Simulation summary

| compound | system | method | remark | result |
|---|---|---|---|---|
| interstitial Cu at the Σ13 (510)[001] symmetric tilt grain boundary in rock-salt TiN | 0.91 nm² per solute atom | RPBE | not checked against measurements | ΔW_sep per solute atom (Rice-Wang), solute at the most stable site of either fracture surface, negative for embrittlement 0.40 eV |
| B substituting for Si at the coincidence interface of C54 TiSi2(001) with N-terminated wurtzite AlN(000-1) | 1 solute per 0.79 nm², 4:9 surface-cell coincidence, twist 0.1°, AlN strain 2.5% and 1.9%, axes set so that a < b < c | RPBE | the same calculation in r2SCAN missed its lab check; an idealized interface, with no sites tried inside the AlN; a lower, rearranged form isn't counted; the conductor would break within itself first; the fracture surfaces are metastable | Rice-Wang change in work of separation per solute atom, solute on the TiSi2 fracture surface (negative if embrittling) -0.18 eV |
| Mn substituting for Ti at the (101) twin boundary in C54 TiSi2 | one solute atom per 0.80 nm², with a the shortest axis and c the longest | r2SCAN | not checked against measurements; the host has moments that may be an artifact | ΔW_sep per solute atom (Rice-Wang), solute at the most stable site of either fracture surface, negative for embrittlement -0.80 eV; Δ(2γ_int), solute at its most stable site on either fracture surface -0.16 J/m^2; surface segregation energy from a substitutional site in bulk TiSi2, solute at its most stable site on either fracture surface (negative if bound) -0.87 eV |
| interfacial H in the Ir(111)/Si3N4(0001) coincidence interface (beta polymorph of Si3N4) | solute coverage 1 atom per 1.60 nm², 25:3 coincidence cell, 30° rotation, Si3N4 strained 3.2% and 3.2% | r2SCAN | this method missed its lab check; an idealized interface, with no sites tried inside the Si3N4; the fracture surfaces are metastable; includes a transfer of charge that parted faces wouldn't have | Rice-Wang change in work of separation per solute atom, solute on the Si3N4 fracture surface (negative if embrittling) -0.14 eV; W_sep(segregated) − W_sep(clean) per unit area, solute on the Si3N4 fracture surface -0.01 J/m^2 |
| N impurity at the coincidence interface of (110)-oriented Mo and (0001)-oriented Ti | 1.05 nm² of interface per solute atom, supercell with 15:14 surface cells, rotation angle 0.4°, in-plane strains in Ti of 1.4% and -0.6% | PBEsol | the same calculation in r2SCAN missed its lab check; an idealized interface, with no sites tried inside the Ti; the partner has distorted | solute-induced change in the work of separation per solute atom in the Rice-Wang model, solute on the Ti side after fracture (negative = embrittling) 0.20 eV |
| P substituting for Cu at the coincidence interface of Al-terminated θ-CuAl2(001) with Ti(0001) | one solute atom per 1.08 nm², matched at 3:15 surface cells, rotated by 15°, Ti strained by 0.1% and -3.6% | PBEsol | the same calculation in r2SCAN missed its lab check; an idealized interface, with no sites tried inside the Ti; the partner has distorted; the interface was relaxed in a higher electronic state; the conductor would break within itself first; the fracture surfaces are metastable | solute-induced change in the work of separation per solute atom in the Rice-Wang model, solute on the Ti side after fracture (negative = embrittling) -0.20 eV |
| Ru impurity at the coincidence interface of (111)-oriented Cu and (110)-oriented W | 1.11 nm² of interface per solute atom, supercell with 10:8 surface cells, rotation angle 5.3°, in-plane strains in W of -0.3% and -2.3% | PBEsol | the same calculation in r2SCAN missed its lab check; an idealized interface, with no sites tried inside the W; the conductor would break within itself first | solute-induced change in the work of separation per solute atom in the Rice-Wang model, solute on the Cu side after fracture (negative = embrittling) 1.10 eV |
| hcp Ru (11-22)[1-100] symmetric tilt grain boundary containing Nb | 0.95 nm² per solute atom | r2SCAN | only its sign was checked against measurements; the host has moments that may be an artifact | ΔW_sep per solute atom (Rice-Wang), solute at the most stable site of either fracture surface, negative for embrittlement -0.10 eV; Δ(2γ_int), solute at its most stable site on either fracture surface -0.02 J/m^2 |